SiH3F adsorbed on Si-terminated ZrSi2(021) (axes c < a < b)
functional: optB88-vdW//rev-vdW-DF2
remark: the same calculation in rev-vdW-DF2 missed its lab check
energy of adsorption (negative = exothermic): -0.49 eV
reaction energy to form it from the gases HF, SiH₄ and H₂: -1.66 eV